| formula | symmetry | case | functional | result |
|---|---|---|---|---|
| Ni6CoFe3 | P21/m, no. 11 | - | WC | total magnetic moment per atom 1.4 μ_B/atom |
| TiNa2TeO6 | R-3, no. 148 | (11-20) surface plane, t_film = 10.8 Å | hybrid DFT (HSE06) | valence band maximum below the vacuum level 7.8 eV |